First-principles data

GaN(10-10), with one NH2 on each top Ga and one H on each top N, Mo atom (in ClMoO2; bonded to 2 O and Cl, and to 2 N of the surface) of the adsorbed product of the step N-H* + MoO2Cl2 → N-MoO2Cl* + HCl, coverage 1.01 per nm² by PBEsol ΔSCF on r2SCAN+rVV10 geometries (remark: its lab check passed, but had no case like this; its calibration, in a metal, may not carry over; the product may have lower forms; less sure, as electrons probably drifted into a level that the hole pulls down; functionals disagree widely; less sure for a transition metal in a compound) → core-level Mo 3d5/2 binding energy (from the vacuum level of the adsorbate-free surface, calibrated to one measured line) 235.30 eV
bare Mo(110), surface Mo atom (bonded to 10 Mo, and to C of the adsorbate; level with the adsorbate-free surface's top heavy atom) beside the adsorbed product of the step Ru(dmbd)(CO)3 → Ru(dmbd)(CO)2* + CO* (dmbd = 2,3-dimethylbutadiene), coverage 0.89 per nm² by r2SCAN ΔSCF on r2SCAN+rVV10 geometries (remark: its lab check passed, but had no case like this; the product may have lower forms) → core-level Mo 3d5/2 binding energy (from the Fermi level, calibrated to one measured line) 227.75 eV, core-level Mo 3d5/2 binding-energy shift (relative to the substrate's own line) -0.15 eV, initial-state part of the Mo 3d5/2 shift (relative to the substrate's own line) -0.14 eV, final-state (screening) part of the Mo 3d5/2 shift (relative to the substrate's own line) -0.01 eV
amorphous HfO$_2$ with a surface OH density of 6.7 nm⁻², Mo atom (bonded to O and 4 Cl, and to O of the surface) of intact adsorbed MoOCl4, coverage 0.84 per nm² by PBEsol ΔSCF on r2SCAN+rVV10 geometries (remark: its lab check passed, but had no case like this; one small patch, and a learned potential made the glass; its calibration, in a metal, may not carry over; at best metastable, as a reacted form is lower; a bond of the surface opens; less sure, as electrons probably drifted into a level that the hole pulls down; functionals disagree widely; less sure for a transition metal in a compound) → core-level Mo 3d5/2 binding energy (from the vacuum level of the adsorbate-free surface, calibrated to one measured line) 236.80 eV
Si(100)-(2×1) slab with one NH$_2$ at the same end of every dimer in a row and one H at the opposite end, Mo atom (in Cl2MoO; bonded to O and 2 Cl, and to 2 N of the surface) of reacted MoO2Cl2 (split into Cl2MoO (on N) and O (on Si)), coverage 0.85 per nm² by PBEsol ΔSCF on r2SCAN+rVV10 geometries (remark: its lab check passed, but had no case like this; its calibration, in a metal, may not carry over; other products may be lower; less sure, as electrons probably drifted into a level that the hole pulls down; less sure for a transition metal in a compound) → core-level Mo 3d5/2 binding energy (from the vacuum level of the adsorbate-free surface, calibrated to one measured line) 233.58 eV
clean (0001) surface of cobalt, Mo atom (in F5Mo; bonded to 5 F, and to Co of the surface) of the adsorbed product of the step MoF6 → MoF5* + F*, coverage 1.19 per nm² by PBEsol ΔSCF on r2SCAN+rVV10 geometries (remark: its lab check passed, but had no case like this; its calibration, in a metal, may not carry over; the product may have lower forms; about the mean of a spin-split line; less sure for a transition metal in a compound) → core-level Mo 3d5/2 binding energy (from the Fermi level, calibrated to one measured line) 229.41 eV
clean (111) surface of copper, Mo atom (in C5MoO5; bonded to 5 C, and to 2 Cu of the surface) of the adsorbed product of the step Mo(CO)6 → Mo(CO)5* + CO*, coverage 1.14 per nm² by RPBE ΔSCF on r2SCAN+rVV10 geometries (remark: its lab check passed, but had no case like this; its calibration, in a metal, may not carry over; the product may have lower forms; less sure for a transition metal in a compound) → core-level Mo 3d5/2 binding energy (from the Fermi level, calibrated to one measured line) 227.97 eV
β-Si3N4(0001) with 6.0 NH2 and 6.0 NH per nm², Mo atom (in F4H2MoN; bonded to 4 F and N, and to N of the surface) of the adsorbed product of the step N-MoF5* + NH3 → N-MoF4(NH2)* + HF (earlier: MoF6 binds at N-H and loses F as HF), coverage 0.67 per nm² by HSE06 ΔSCF on r2SCAN+rVV10 geometries (remark: its lab check passed, but had no case like this; its calibration, in a metal, may not carry over; the product may have lower forms; less sure, as electrons probably drifted into a level that the hole pulls down; functionals disagree widely; less sure for a transition metal in a compound) → core-level Mo 3d5/2 binding energy (from the vacuum level of the adsorbate-free surface, calibrated to one measured line) 236.61 eV
clean (0001) surface of ruthenium, Mo atom (bonded to 2 O and 2 Cl, and to Ru of the surface) of intact adsorbed MoO2Cl2, coverage 0.99 per nm² by PBEsol ΔSCF on r2SCAN+rVV10 geometries (remark: its lab check passed, but had no case like this; partly dissociated, with a bond stretched by over 18%; its calibration, in a metal, may not carry over; at best metastable, as a reacted form is lower; less sure for a transition metal in a compound) → core-level Mo 3d5/2 binding energy (from the Fermi level, calibrated to one measured line) 228.90 eV